Simulation summary

compound, case, theory, remark, calculated mean energy of the lowest minority-channel dopant-induced gap band relative to the valence-band maximum [eV], "calculated lower band edge of the lowest impurity band in the minority-spin channel inside the gap, above the valence-band top [eV]", calculated E_top − E_VBM of the lowest minority-spin in-gap impurity band [eV], filling of the lowest minority-spin impurity-derived band between the VBM and CBM [%], share on Mg of the lowest minority-spin impurity band in the gap [%], neighbor-atom character around Mg of the lowest in-gap impurity band in the minority-spin channel [%]
3C-SiC (F-43m) with Mg on 3.12% of the Si sites (1.5×10²¹ cm⁻³), "periodic array of neutral dopants, at the undoped r2SCAN lattice, no spin-orbit coupling", HSE06 on r2SCAN geometries, not checked against measurements; the valence band edge is ill-defined, 0.38, 0.27, 0.98, 100, 7, 51